Calculated properties

Formula & Symmetry & Theory & Remark & Result \\
\hline
Ba$_3$Sb$_2$P & P$\bar{6}$2m & r2SCAN+rVV10 and r2SCAN & signs depend on the cell's orientation & piezoelectric stress coefficient (e11) 0.02 C/m² \\
MnCrAsO$_6$ & P4$_2$nm & r2SCAN+U and HSE06 & signs depend on the cell's orientation & piezoelectric stress coefficient (e15) 0.16 C/m²; piezoelectric stress coefficient (e31) 0.16 C/m²; piezoelectric stress coefficient (e33) -0.11 C/m² \\
SrAg$_2$GeSe$_2$S$_2$ & C2 & DFT (r2SCAN) & signs depend on the cell's orientation & piezoelectric stress coefficient (e14) 0.12 C/m²; piezoelectric stress coefficient (e16) -0.06 C/m²; piezoelectric stress coefficient (e21) 0.05 C/m²; piezoelectric stress coefficient (e22) -0.21 C/m²; piezoelectric stress coefficient (e23) -0.39 C/m²; piezoelectric stress coefficient (e25) 0.28 C/m² \\
Ag2AlSbS4 & P1 & DFT (r2SCAN) & signs depend on the cell's orientation & piezoelectric stress coefficient (e21) 0.07 C/m²; piezoelectric stress coefficient (e22) -0.43 C/m²; piezoelectric stress coefficient (e23) -0.05 C/m²; piezoelectric stress coefficient (e24) -0.37 C/m²; piezoelectric stress coefficient (e25) -0.18 C/m²; piezoelectric stress coefficient (e26) -0.35 C/m² \\